First-principles data

Calculations on Mn2Al5 [R-3m] with HISS yield a DOS near E_F (about ±0.4 eV) of 0.224 states/eV per atom. Calculations on a platinum atom occupying a gold lattice site in SrCaAuSi3 [Fmmm] (1/4 substitution) with BEEF-vdW yield a DOS near E_F (about ±0.4 eV) of 0.274 states/eV per atom. With r²SCAN, we obtain for Bi substituting for Sb in BaLaSb [I4/mmm] (1 in 10) a DOS near E_F (about ±0.4 eV) of 1.056 states/eV per atom. Calculations on a gallium atom occupying an indium lattice site (12-fold site) in BaPt4In6 [P-6m2] (1/18 substitution) with optB88-vdW yield a DOS near E_F (about ±0.4 eV) of 0.361 states/eV per atom.